Simulation summary

Calculations on ordered W0.75Mo0.25O3 (I4mm) ((110) in-plane biaxial strain of +2%) with GW (G₀W₀@r2SCAN) yield a calculated band gap Eg of 1.10 eV.
Calculations on Zn2BeCdS4 (I-42m) with rSCAN yield a calculated band gap Eg of 2.76 eV.
With r2SCAN, we obtain for AgBC4N4 (silver tetracyanoborate) (P-43m) (+0.8% uniaxial deformation along [001]) a calculated band gap Eg of 4.52 eV.
Calculations on C4H4N6S2 (C2/c) with DSH yield a calculated band gap Eg of 6.33 eV.
With PBE0, we obtain for NiBaS2O8 (R-3) a calculated band gap Eg of 6.73 eV.
Calculations on Sn4Si7C (P3m1) with HSE06 yield a calculated band gap Eg of 0.00 eV.
With HSE06, we obtain for Li2HPS4 (P1) (-3% uniaxial strain along [100], other dimensions held) (remark: doubtful: two programs disagree under PBEsol) a calculated band gap Eg of 3.73 eV.
Calculations on Ba2AlGaSn2H2 (P3m1) with PBE0 yield a calculated band gap Eg of 1.63 eV.